clean Cu(111) vs. amorphous Al2O3 with 7.2 OH/nm², initial uptake of methoxo(methyl)bis(methylcyclopentadienyl)hafnium with no inhibitor, precursor partial pressure 10 Pa / transition-state theory on r2SCAN+rVV10 (no better than guessing on published processes) (remark: this method missed its lab check on sticking probabilities; first steps on ideal surfaces, not a film's selectivity; one patch of a glass that a learned potential made; the limits are for a further step that takes 1 s or no time; the slab has a lower form; this approach missed its lab check on selectivity; uptake on Cu(111) may be too high) / lower limit of log_10[R_uptake(Cu(111))/R_uptake(Al2O3)] at 150 °C: -4.6 / lower limit of log_10[R_uptake(Cu(111))/R_uptake(Al2O3)] at 250 °C: -3.7 / lower limit of log_10[R_uptake(Cu(111))/R_uptake(Al2O3)] at 350 °C: -2.7 / upper estimate of log10 of the uptake rate on Cu(111) relative to Al2O3 at 150 °C: 0.6 / upper estimate of log10 of the uptake rate on Cu(111) relative to Al2O3 at 250 °C: 1.3 / upper estimate of log10 of the uptake rate on Cu(111) relative to Al2O3 at 350 °C: 1.5